Calculated properties

We ran phonons alone in PBEsol, at 300 K on Sc₂CdC [P4/nmm] and found that its electron mean free path λ (300 K) is 5.2 nm.
We ran PBEsol on MgAl₃GeN₅ [P2₁] and found that its volume per atom is 11 A^3/atom.
We ran Boltzmann equation in PET-OMat, on a structure that the potential relaxed and DFT didn't on CuPtF6 [P-1] (temperature: 300) (remark: without scattering by spins) and found that its orientationally averaged κph at T = 300 K from the BTE with MLIP force constants is 2.26 W m⁻¹ K⁻¹, its κL along the highest-κL direction (BTE, MLIP, 300 K) is 2.72 W m⁻¹ K⁻¹, its min. principal κL (300 K, BTE, MLIP) is 2.02 W m⁻¹ K⁻¹, its ratio of κL along the most conductive direction to that along the least conductive at 300 K (Boltzmann transport, ML interatomic potential) is 1.35, its MLIP-BTE average κ_lat at 300 K with no isotope scattering is 2.26 W m⁻¹ K⁻¹ and its phonon thermal conductivity along a at 300 K from the BTE with MLIP force constants is 2.02 W m⁻¹ K⁻¹.
We ran r2SCAN on Na2Si2O5 [P21] and found that its G-modulus is 36 GPa and its Young's modulus (Y) is 87 GPa. When Na2Si2O5 (amorphous) is measured, the shear modulus is 22.9 GPa and the Young's modulus is 60.3 GPa.
We ran r2SCAN on Ta₃Os(321) surface [Pm3̄n] and found that its E_vac − EF is 4.0 eV.
When Ca₂BiVO₆ [Cmc2₁] is calculated with r2SCAN, the density is 4.93 g/cm³, the energy relative to competing phases is -41 meV/atom and the cohesive energy (E_coh) is 5.50 eV/atom.
We ran HSE06 on ordered Cd₀.₅Zn₀.₅Sb₁.₅As₀.₅ [P4₁] and found that its computed smallest direct band-gap energy Eg,dir is 0.74 eV.
We ran r2SCAN+rVV10 on ZnPdO₃ [R3c] and found that its magnetic moment per atom is 0.0 μB/atom.
When LaPrFeN₂(110) surface [Pnma] is calculated with r2SCAN, the surface energy γ is 1.2 J m⁻².
When ZnBeS₂ [P4̄m2] is calculated with r2SCAN+rVV10, the computed Eg is 3.4 eV.
We ran r2SCAN+rVV10 on the (201) surface of ZnSnAs2 [P-42c] (remark: perhaps lowered by a distortion) and found that its surface energy γ is 0.9 J m⁻².
When CdInSbTe [R3m] is calculated with HSE06, the computed Eg is 0.7 eV.
When the (210) surface of Ta3Nb [Pm-3n] is calculated with r2SCAN, the surface energy γ is 2.4 J m⁻².
When SrBiFeTiO₆(001) surface [Pc] is calculated with r2SCAN, the surface energy γ is 1.0 J m⁻².
We ran r2SCAN+rVV10 on AgZn₂AlTe₄(102) surface [I4̄2m] and found that its ionization energy is 5.4 eV.
We ran LDA on Ba₃P(111) surface [C2/m] and found that its surface energy γ is 0.4 J m⁻².